Simulation summary

At the r2SCAN+rVV10 level, the reaction HfCp(NMe2)3 → C11H22HfN3* + H* (by C-H scission; HfCp(NMe2)3 = (cyclopentadienyl)tris(dimethylamido)hafnium) at a full inhibitor layer of 1-octanethiol (bound by OctSH → C8H17S* + ½ H2; 5.7 per nm²) on clean ruthenium (0001) surface (1.57 nm² surface unit cell) (remark: not checked against measurements; from a constrained structure, not a true saddle; the inhibitors move aside, over an unknown barrier) shows a transition-state energy (relative to the separated reactants) of 6.95 eV, an activation barrier (from the adsorbed state) of 7.48 eV and a shift of the transition-state energy by the inhibitor (inhibited less uninhibited surface, each at its best site) of 10.00 eV.

At the r2SCAN+rVV10 level, the reaction HfCp(NMe2)3 → C11H22HfN3* + H* (by C-H scission; HfCp(NMe2)3 = (cyclopentadienyl)tris(dimethylamido)hafnium) at a full inhibitor layer of (dimethylamino)dimethyl(octyl)silane (bound by SiMe2(nOct)(NMe2) → SiC11H26N* + CH3*; 1.3 per nm²) on clean tungsten (110) surface (1.48 nm² surface unit cell) (remark: not checked against measurements; an unconfirmed saddle) shows a transition-state energy (relative to the separated reactants) of 0.35 eV, an activation barrier (from the adsorbed state) of 1.30 eV and a shift of the transition-state energy by the inhibitor (inhibited less uninhibited surface, each at its best site) of 3.56 eV.

According to rev-vdW-DF2//r2SCAN+rVV10, the reaction Ru(tmm)(CO)3 → Ru(tmm)(CO)2* + CO* (Ru(tmm)(CO)3 = tricarbonyl(trimethylenemethane)ruthenium) at a full inhibitor layer of iodoethane (bound by EtI → C2H5* + I*; 1.7 per nm²), less one molecule per cell, on TiN (100), bare (1.78 nm² surface unit cell) (remark: not checked against measurements; an unconfirmed saddle; its electronic state is in doubt) has a transition-state energy (relative to the separated reactants) of -0.17 eV, an activation barrier (from the adsorbed state) of 0.71 eV and a shift of the transition-state energy by the inhibitor (inhibited less uninhibited surface, each at its best site) of 0.13 eV.

According to ωB97M-V//r2SCAN+rVV10, the reaction O-H* + Ru(acac)2(CO)2 → O-Ru(acac)(CO)2* + Hacac (Ru(acac)2(CO)2 = bis(acetylacetonato)dicarbonylruthenium) at a full inhibitor layer of acetic acid (bound by AcOH + OH* → C2H3O2* + H2O; 0.7 per nm²) on methylated amorphous SiO$_2$ with 2.8 × 10¹⁴ Si-CH$_3$/cm² and 1.4 × 10¹⁴ OH/cm² (SiOCH model) (1.45 nm² surface unit cell) (remark: not checked against measurements; from a constrained structure, not a true saddle; one patch of a glass that a learned potential made; the slab may have a lower form; the top may be a constrained point on the way into the layer) has a transition-state energy (relative to the separated reactants) of 0.88 eV and a shift of the transition-state energy by the inhibitor (inhibited less uninhibited surface, each at its best site) of 0.68 eV.

At the r2SCAN+rVV10 level, the reaction O-H* + HfCp(OMe)3 → O-Hf(C5H5)(OMe)2* + MeOH (HfCp(OMe)3 = (cyclopentadienyl)trimethoxohafnium) at a full inhibitor layer of butanethiol (bound by BuSH + OH* → C4H9S* + H2O; 3.3 per nm²), less one molecule per cell, on amorphous HfO2 with 6.7 OH per nm² (1.19 nm² cell) (remark: not checked against measurements; one patch of a glass that a learned potential made) shows a transition-state energy (relative to the separated reactants) of -0.89 eV, an activation barrier (from the adsorbed state) of 0.67 eV, a shift of the transition-state energy by the inhibitor (inhibited less uninhibited surface, each at its best site) of 1.11 eV, a reaction energy (from the separated reactants to the adsorbed products) of -1.19 eV and a reaction energy (from the separated reactants to the separated products) of -0.61 eV.

According to optB88-vdW//r2SCAN+rVV10, the reaction Hf(NMe2)4 → C8H23HfN4* + H* (by C-H scission; Hf(NMe2)4 = tetrakis(dimethylamido)hafnium) at a full inhibitor layer of butyltrihydroxysilane (bound by Si(nBu)(OH)3 → SiC4H11O3* + ½ H2; 5.4 per nm²), less one molecule per cell, on bare Cu(111) (1.48 nm² cell) (remark: not checked against measurements; from a constrained structure, not a true saddle; the inhibitors move aside, over an unknown barrier; the reference layer relaxed to a lower form) has a transition-state energy (relative to the separated reactants) of 2.33 eV and an activation barrier (from the adsorbed state) of 3.13 eV.